DFT results

CuAl<sub>3</sub> in C2/m; RPBE; calculated bandgap energy 0.00 eV
AlSi2TaO8 in I-4m2, on the lattice of ScSi2TaO8; HSEsol; calculated bandgap energy 5.35 eV
ordered LiTa<sub>0.5</sub>Nb<sub>0.5</sub>O<sub>3</sub> in Amm2, at 5 GPa; DFT (PBEsol); calculated bandgap energy 3.34 eV
barium tin ruthenium oxide (Ba₂SnRuO₆) in Fm3̄m, #225; LDA (VWN); calculated bandgap energy 0.00 eV
TiTa in Cmmm, +0.5% biaxial strain in the (010) plane; DFT (PBEsol); calculated bandgap energy 0.00 eV
MoSeTe, sheet; hybrid DFT (HSE06); calculated bandgap energy 1.70 eV
ZrSi<sub>5</sub>N<sub>8</sub> in R-3m, on the lattice of GeSi5N8; hybrid DFT (HSE06); calculated bandgap energy 2.86 eV
MgPbO<sub>2</sub> in P4mm, at 3 GPa; GLLB-SC; calculated bandgap energy 3.12 eV